DFT results

According to r2SCAN+rVV10, the etch step (*N)2(*NH)SiH + HCl(g) → (*N)(*NH)SiHCl + *NH (HCl breaking the Si-N back bond (to *N)) on β-Si3N4(0001) with 6.0 Si-H and 6.0 NH per nm² (1.50 nm² cell) has a final-state length of the newly formed Si–Cl bond of 2.24 Å and a final-state length of the newly formed N–H bond of 1.01 Å.